HSE06 predicts that ordered Sb2Se0.5S0.5 (space group P-3m1) (on the lattice of Bi4SeS) has a computed bandgap energy of 0.00 eV.
AM05 predicts that ordered Sn0.1Ge0.3Si0.6 (space group Imm2) (remark: doubtful: the gap is so narrow that the bands may be crossed or inverted) has a computed bandgap energy of 0.07 eV.
PBEsol predicts that FeRu6Zn (space group P4/mmm) has a computed bandgap energy of 0.00 eV.
MS-B86bl gives α-PbO2-type germanium oxide (-2% biaxial strain in the (010) plane) a computed bandgap energy of 2.37 eV. When unstrained GeO2 (rutile, P42/mnm) is measured, the band gap is 4.68 eV.
rSCAN predicts that FeNiSe (space group P-3m1) has a computed bandgap energy of 0.00 eV.
HSE06 predicts that AgMnZnAsTe4 (space group I-4) has a computed bandgap energy of 1.07 eV.
v2-sregTM predicts that ZrPd2In (space group P4/mmm) has a computed bandgap energy of 0.00 eV. In the lab, ZrPd2In (Heusler, Fm-3m) shows a band gap of 0 eV (a metal, no gap).
PBEsol predicts that GaSc2N3 (space group Cmcm) (Cmcm order with 67% unlike pairs) has a computed bandgap energy of 1.27 eV.
HSE06 predicts that Au3NbSe3Te (space group R3m) has a computed bandgap energy of 1.35 eV.
HSE06 predicts that ordered AgAl0.5Ga0.5STe (space group C2) has a computed bandgap energy of 1.83 eV.
HSEsol predicts that MnFe2SiGe (space group Pmm2) has a computed bandgap energy of 0.00 eV.
mBEEF gives Cu2CrSe4 (space group Fmm2) a computed bandgap energy of 0.27 eV.